{"compound": "GaInSb2", "space_group": "P3m1", "method": "PBE", "lattice constant a [Å]": 4.533, "lattice constant c [Å]": 7.475}